According to r2SCAN molecular dynamics, the recoil ejection of Nb from the surface of clean Nb(100) surface (one recoil event of 7.7 eV, momentum normal to the surface and toward the vacuum, outermost Nb held to the surface by 9 Nb–Nb bonds, 0.87 nm² cell at 0 K) has a maximum force opposing ejection of the Nb atom of 2.69 eV/Å, a displacement of Nb along the outward surface normal at the maximum restoring force of 1.37 Å, an exit angle relative to the surface normal as the niobium breaks free of 1 degrees, an in-plane kinetic energy of Nb on leaving the surface of 0.00 eV, an E_k(slab) when the Nb gets clear of the surface of 0.16 eV and a largest displacement of any substrate atom when the niobium atom breaks free of the surface of 0.36 Å.